Calculated properties

Within binary-encounter-Bethe (BEB) theory on Hartree-Fock orbitals with an ωB97M-V threshold, gaseous HfH(NMe2)3 (name: tris(dimethylamido)hydridohafnium) (remark: not checked against measurements) is found to have an electron-impact ionization rate coefficient (Maxwellian electrons, kT = 2 eV) of 1.1e-15 m³/s and an electron-impact ionization rate coefficient (Maxwellian electrons, kT = 3 eV) of 7.2e-15 m³/s.
Within ωB97M-V/C-PCM//B3LYP-D4, H3PO4-assisted hydrolysis of the Ge–Si bond in the SiGe cluster model GeH2(OH)-SiH3 in aqueous solution (3 additional explicit H₂O, etchant at 1 mol L⁻¹, alternative pathway (direct, no adduct) rather than the lowest found) (remark: this method missed its lab check; ωB97M-V's barriers for Ge and SiGe are far above those from measured etch rates) is found to have a Gibbs energy barrier at 25 °C (largest rise from the reactants or any minimum reached first) of 194.7 kJ/mol.
The recoil ejection of F from the surface of clean Al(100) surface after addition of 25.1 F/nm² (9.64 eV primary knock-on atom F in the topmost position, 2 F–Al bonds to the slab, directed along the normal toward vacuum, 1.27 nm² cell, 0 K, one simulation) was studied in r2SCAN molecular dynamics (remark: the fragment may still share charge with the slab where its flight was stopped), where its greatest force pulling the F back equals 4.46 eV/Å, its rise of the F at the greatest force equals 0.71 Å, its angle of its flight from the normal (as the F comes clear) equals 0 degrees, its kinetic energy of its lateral motion (as the F comes clear) equals 0.00 eV, its kinetic energy of the slab (as the F comes clear) equals 0.83 eV and its largest displacement in the slab (as the F comes clear) equals 0.44 Å.
Within r2SCAN+rVV10, a slab model of the orthorhombic Pca21 ZrO2 (110) surface (free-standing, 8 cation layers) (polar axis along c, 3 O per surface replaced by 2 F each, per 37 Å² cell) (remark: not checked against measurements; it may have no barrier to the lower form; only metastable) is found to have a polar displacement in the film's middle as a share of the bulk's (along the bulk's direction) of 86 %, a polar displacement of the cations relative to the anions in the film's middle (in-plane magnitude) of 0.248 Å and a polar displacement of the cations relative to the anions in the film's middle (out-of-plane magnitude) of 0.000 Å.
Within r2SCAN+rVV10, the band of the O-H stretch of OH bonded to Si (one mode per cell) at the reacting site before the step O-SiMe3* + HfCl4 → O-HfCl3* + SiMe3Cl (earlier: SiMe3(NMe2) binds at O-H and loses NMe2 as HNMe2) on hydroxylated α-cristobalite SiO2(101) (single silanols, 4.9 OH/nm²) (computational cell 1.6 nm² in area) (remark: not checked against measurements) is found to have an infrared intensity (per cell, field normal to the surface) of 31 km/mol.
Within PBEsol on HSE06 geometries, the (C_N + Zn_Al) complex in w-AlN (charge -1, spin 1/2, about C3v symmetry, nucleus: Al with 4 N at 1.86 to 1.90 Å, 4.89 Å from the atom with the most spin, mean of 3 alike) (remark: the isotropic part lacks core polarization) is found to have an isotropic ²⁷Al hyperfine coupling a of 5.91 MHz and an axial ²⁷Al hyperfine coupling b (A∥ = a + 2b) of 1.03 MHz.
Within HSE06-D3(BJ)//r2SCAN+rVV10, the etch step (*N)2(*NH)SiH + HF(g) + HF(g) → (*N)(*NH)SiHF + *NH + HF(g) (HF breaking the Si-N back bond (to *N), with a second HF as the proton's relay) on β-Si3N4(0001) with surface Si-H and NH densities of 6.0 and 6.0 nm⁻² (simulation box with 1.50 nm² in-plane area) (remark: r2SCAN+rVV10 missed its lab check on barriers) is found to have an activation barrier (from the adsorbed state) of 0.90 eV, a transition-state energy (relative to the separated reactants) of -0.04 eV and a reverse barrier (from the adsorbed products) of 0.26 eV.
An O atom (bonded to 1 In and 2 Ga at 1.82 to 2.26 Å) in non-crystalline In–Ga–Zn oxide with [In]:[Ga]:[Zn] = 1:2:1 (defect-free, melt-quenched sample 6) was studied in HSE06 on r2SCAN geometries (remark: such values missed their lab check; a learned potential made the glass), where its quadrupole coupling C_Q of ¹⁷O equals 5.53 MHz.